Calculated properties

the reaction CHCHC* → CHC* + CH* on Si-terminated TaSi2(10-12) was studied in rev-vdW-DF2 (remark: this method missed its lab check; the surface itself rearranges; a much lower path may exist), where its reaction barrier measured from the adsorbed reactant equals 1.85 eV.
Ta(NH3)I* dissociation to Ta(NH2)I* + H* over ε-TaN(10-11) with N termination was studied in optB88-vdW//rev-vdW-DF2 (remark: the same calculation in rev-vdW-DF2 missed its lab check; the barrier may be too low, as DFT didn't follow the whole path), where its reaction barrier measured from the adsorbed reactant equals 0.66 eV.
Within RPBE//rev-vdW-DF2, the dissociation of adsorbed CH3CHNCH3 into adsorbed CH3CNCH3 and H on the Ni/Si-terminated NiSi(111) surface is found to have a reaction barrier measured from the adsorbed reactant of 0.57 eV and a transition-state energy relative to the gas-phase reactant of -0.49 eV.
Within RPBE//rev-vdW-DF2, the dissociation of adsorbed CH3CH(CH3)NC(CH3)NC(CH3)CH3 into adsorbed CH3CH(CH3)NC(CH3)NC(CH2)CH3 and H on the Al/Ni-terminated NiAl(110) surface (remark: the reactant is unbound in this method, so this means little) is found to have a reaction barrier measured from the adsorbed reactant of 0.83 eV.
Within RPBE//rev-vdW-DF2, the reaction Ir(CH2CHCHCH2)(Cp)* → Ir(Cp)* + CH2CHCHCH2* on Ir(211) is found to have a reaction barrier measured from the adsorbed reactant of 0.14 eV and a transition-state energy relative to the gas-phase reactant of -1.70 eV.
Within rev-vdW-DF2, the reaction PF* → F* + P* on Ni-terminated δ-Ni2Si(100) (axes b < a < c) (remark: this method missed its lab check) is found to have a reaction barrier measured from the adsorbed reactant of 0.62 eV.
CH3CHCH2* -> CH2CHCH2* + H* on RhSi(011) with the MnP structure, Si-terminated, in the b < a < c setting was studied in r2SCAN+rVV10//rev-vdW-DF2 (remark: the same calculation in rev-vdW-DF2 missed its lab check), where its reaction barrier measured from the adsorbed reactant equals 0.63 eV and its transition-state energy relative to the gas-phase reactant equals -0.46 eV.
CH3NH2(ads) → CH3NH(ads) + H(ads) on the Ru(10-15) surface was studied in RPBE//rev-vdW-DF2, where its reaction barrier measured from the adsorbed reactant equals 0.90 eV and its transition-state energy relative to the gas-phase reactant equals 0.04 eV.
the reaction N(CH3)2* → CH3NCH2* + H* on Si-terminated ZrSi2(021) (axes c < a < b) was studied in r2SCAN+rVV10//rev-vdW-DF2 (remark: the same calculation in rev-vdW-DF2 missed its lab check), where its reaction barrier measured from the adsorbed reactant equals 1.40 eV.
the reaction AlBrI3* → AlI3* + Br* on Al-terminated Al3Ta(110) was studied in r2SCAN+rVV10//rev-vdW-DF2 (remark: the same calculation in rev-vdW-DF2 missed its lab check; a bond is so stretched that an adsorbate may be little more than its pieces), where its reaction barrier measured from the adsorbed reactant equals 0.06 eV.
Within r2SCAN+rVV10//rev-vdW-DF2, the reaction Mo((CH3)3CN)2(N(CH3)2)2* → Mo(CH3C(CH2)(CH3)N)((CH3)3CN)(N(CH3)2)2* + H* on Si-terminated hexagonal MoSi2(10-11) (remark: the same calculation in rev-vdW-DF2 missed its lab check; a lower path, on which other bonds change too, may exist) is found to have a reaction barrier measured from the adsorbed reactant of 1.56 eV and a transition-state energy relative to the gas-phase reactant of -1.26 eV.
*HCHO → *HCO + *H on NbSi2(10-12) (Si-terminated) was studied in rev-vdW-DF2 (remark: this method missed its lab check; the surface itself rearranges), where its reaction barrier measured from the adsorbed reactant equals 1.11 eV and its transition-state energy relative to the gas-phase reactant equals -0.80 eV.